DFT results

| Formula | Space group | Theory | Remark | Result | experimental value |
|---|---|---|---|---|---|
| Ba2TaMoO6 | #63 | r²SCAN | - | largest site-resolved magnetic moment 1.34 μ_B; μ_0M_s 0.00 T | - |
| NiFeVO5 | #15 | PBE+U | - | largest site-resolved magnetic moment 3.87 μ_B; μ_0M_s 0.00 T; energy advantage of parallel spin alignment over the best alternative arrangement -84 meV per magnetic atom | - |
| CsMnO2 | #122 | r²SCAN | - | largest site-resolved magnetic moment 3.23 μ_B; μ_0M_s 0.62 T; modulus of the electron spin polarization P(E_F) 100 %; energy advantage of parallel spin alignment over the best alternative arrangement 44 meV per magnetic atom | - |
| LiFeO2 | P-6m2 | r²SCAN+U | - | largest site-resolved magnetic moment 3.84 μ_B; μ_0M_s 0.00 T; energy advantage of parallel spin alignment over the best alternative arrangement -265 meV per magnetic atom | LiFeO2 (tetragonal, I41/amd): ordered moment 4.5 μB (for Fe, 77 K) |
| Cs2OsO4 | #38 | r²SCAN | - | largest site-resolved magnetic moment 0.66 μ_B; μ_0M_s 0.00 T; energy advantage of parallel spin alignment over the best alternative arrangement -59 meV per magnetic atom | - |
| AlV2O4 | #227 | r²SCAN | - | largest site-resolved magnetic moment 1.77 μ_B; μ_0M_s 0.00 T; modulus of the electron spin polarization P(E_F) 0.0 %; energy advantage of parallel spin alignment over the best alternative arrangement -219 meV per magnetic atom | - |
| Sr2NiTeO6 | P-1 | r²SCAN | - | largest site-resolved magnetic moment 1.65 μ_B; μ_0M_s 0.00 T; energy advantage of parallel spin alignment over the best alternative arrangement -32 meV per magnetic atom | - |
| CrMnSi | #156 | GGA-PBEsol | the magnetic order is undecided | largest site-resolved magnetic moment 0.36 μ_B; μ_0M_s 0.13 T; modulus of the electron spin polarization P(E_F) 7 %; energy advantage of parallel spin alignment over the best alternative arrangement 1 meV per magnetic atom | - |
| LiPb2GdS4 | I4/mmm | r²SCAN | - | largest site-resolved magnetic moment 6.98 μ_B; μ_0M_s 0.00 T; energy advantage of parallel spin alignment over the best alternative arrangement -3 meV per magnetic atom | - |
| Ni3Sb4O6F6 | #217 | r²SCAN+U | - | largest site-resolved magnetic moment 1.73 μ_B; μ_0M_s 0.00 T; energy advantage of parallel spin alignment over the best alternative arrangement -53 meV per magnetic atom | - |
| LiVMoF6 | #102 | r²SCAN+rVV10 | - | largest site-resolved magnetic moment 2.02 μ_B; μ_0M_s 0.00 T; energy advantage of parallel spin alignment over the best alternative arrangement -31 meV per magnetic atom | - |
| CsVO2 | Pnma | r²SCAN+U | - | largest site-resolved magnetic moment 1.36 μ_B; μ_0M_s 0.00 T; energy advantage of parallel spin alignment over the best alternative arrangement -28 meV per magnetic atom | - |
| MnOF | Pna21 | r²SCAN+U | - | largest site-resolved magnetic moment 3.42 μ_B; μ_0M_s 1.47 T; modulus of the electron spin polarization P(E_F) 100 %; energy advantage of parallel spin alignment over the best alternative arrangement 13 meV per magnetic atom | - |
| BaMnF3 | #221 | r²SCAN+U | - | largest site-resolved magnetic moment 4.33 μ_B; μ_0M_s 0.00 T; modulus of the electron spin polarization P(E_F) 0.0 %; energy advantage of parallel spin alignment over the best alternative arrangement -64 meV per magnetic atom | - |
| Cr3NiSb4 | Fmm2 | r²SCAN | - | largest site-resolved magnetic moment 3.16 μ_B; μ_0M_s 0.00 T; modulus of the electron spin polarization P(E_F) 0.0 %; energy advantage of parallel spin alignment over the best alternative arrangement -119 meV per magnetic atom | - |
| MnRhZn | Imm2 | r²SCAN | - | largest site-resolved magnetic moment 3.79 μ_B; μ_0M_s 0.00 T; modulus of the electron spin polarization P(E_F) 0.0 %; energy advantage of parallel spin alignment over the best alternative arrangement -61 meV per magnetic atom | - |
| FeCrV2O8 | #51 | r²SCAN+U | - | largest site-resolved magnetic moment 4.00 μ_B; μ_0M_s 0.00 T; energy advantage of parallel spin alignment over the best alternative arrangement -17 meV per magnetic atom | - |
| BaV4O9 | #13 | r²SCAN+U | - | largest site-resolved magnetic moment 0.80 μ_B; μ_0M_s 0.00 T; energy advantage of parallel spin alignment over the best alternative arrangement -2 meV per magnetic atom | - |
| K3Cr4S8 | R-3m | r²SCAN | - | largest site-resolved magnetic moment 3.01 μ_B; μ_0M_s 0.41 T; modulus of the electron spin polarization P(E_F) 100 %; energy advantage of parallel spin alignment over the best alternative arrangement 37 meV per magnetic atom | - |
| RbCrCl3 | #221 | r²SCAN | - | largest site-resolved magnetic moment 3.54 μ_B; μ_0M_s 0.38 T; modulus of the electron spin polarization P(E_F) 100 %; energy advantage of parallel spin alignment over the best alternative arrangement 47 meV per magnetic atom | - |
| MgFeF6 | #2 | r²SCAN+U | - | largest site-resolved magnetic moment 3.32 μ_B; μ_0M_s 0.00 T | - |
| Rb2NiPdF6 | #166 | r²SCAN+U | - | largest site-resolved magnetic moment 1.72 μ_B; μ_0M_s 0.00 T; energy advantage of parallel spin alignment over the best alternative arrangement -294 meV per magnetic atom | - |
| TlCo4S4 | #87 | r²SCAN | - | largest site-resolved magnetic moment 2.05 μ_B; μ_0M_s 0.00 T; modulus of the electron spin polarization P(E_F) 0.0 %; energy advantage of parallel spin alignment over the best alternative arrangement -111 meV per magnetic atom | - |
| Rb2CoPdF6 | #225 | r²SCANh | - | largest site-resolved magnetic moment 2.58 μ_B; μ_0M_s 0.08 T | - |
| CrFeNi2 | #139 | r²SCAN | - | largest site-resolved magnetic moment 3.01 μ_B; μ_0M_s 0.00 T; modulus of the electron spin polarization P(E_F) 0.0 %; energy advantage of parallel spin alignment over the best alternative arrangement -226.1 meV per magnetic atom | - |
| MgNi2H6 | #227 | r²SCAN | - | largest site-resolved magnetic moment 0.28 μ_B; μ_0M_s 0.16 T; modulus of the electron spin polarization P(E_F) 30 %; energy advantage of parallel spin alignment over the best alternative arrangement 7.3 meV per magnetic atom | - |
| Pb2MnNbO6 | P1 | r²SCAN+U+rVV10 | - | largest site-resolved magnetic moment 3.29 μ_B; μ_0M_s 0.00 T; energy advantage of parallel spin alignment over the best alternative arrangement -7 meV per magnetic atom | - |
| CuMoI4 | #26 | r²SCAN+rVV10 | - | largest site-resolved magnetic moment 2.11 μ_B; μ_0M_s 0.00 T; energy advantage of parallel spin alignment over the best alternative arrangement -173 meV per magnetic atom | - |
| ordered MnTe0.75S0.25 | #160 | GGA-PBE | - | largest site-resolved magnetic moment 3.89 μ_B; μ_0M_s 0.52 T; energy advantage of parallel spin alignment over the best alternative arrangement -449 meV per magnetic atom | - |
| GeReF8 | #20 | r²SCAN | - | largest site-resolved magnetic moment 1.30 μ_B; μ_0M_s 0.00 T; energy advantage of parallel spin alignment over the best alternative arrangement -61 meV per magnetic atom | - |
| MgNb3O6 | #12 | r²SCAN | - | largest site-resolved magnetic moment 0.23 μ_B; μ_0M_s 0.10 T; modulus of the electron spin polarization P(E_F) 85 %; energy advantage of parallel spin alignment over the best alternative arrangement 1 meV per magnetic atom | - |
| TiCr2 | I4/mmm | r²SCAN | - | largest site-resolved magnetic moment 2.30 μ_B; μ_0M_s 0.00 T; modulus of the electron spin polarization P(E_F) 0.0 %; energy advantage of parallel spin alignment over the best alternative arrangement -107 meV per magnetic atom | - |